Simulation summary

Crystal; System; Functional; Remark; Harmonic frequency [cm-1]
α-cristobalite SiO2(101) with 4.9 single silanols per nm²; band of the Si-O stretch of O bonded to Ru and Si (one mode per cell) at the reacting site before the step O-Ru(C5H5)* + H2O + H2O → O-Ru(OH)* + CpH + H2O (earlier: RuCp2 binds at O-H and loses Cp as CpH), 1.6 nm² cell; rev-vdW-DF2; such values missed their lab check in r2SCAN+rVV10; 981
pristine Ru(0001) slab; band of the antisymmetric Ti-Cl stretch of Cl bonded to Ru and Ti (one mode per cell) at the reacting site after the step TiCl3* → TiCl2* + Cl* (earlier: TiCl4 dissociates at its bond to Cl), 1.0 nm² cell; DFT-PBEsol; "such values missed their lab check in r2SCAN+rVV10; the product may have lower forms"; 380